Computed values

rev-vdW-DF2//r2SCAN+rVV10 run on Ge(111) terminated with 1 ML H (one per top Ge atom) and loaded with 0.8 HCl/nm², removal of one surface atom as GeCl(g), 1.25 nm² cell (remark: not checked against measurements; a rebuilt layer, which a real surface needn't reach; an upper bound) finished: removal energy of the most easily removed site found, with surface species providing any ligands = 4.20 eV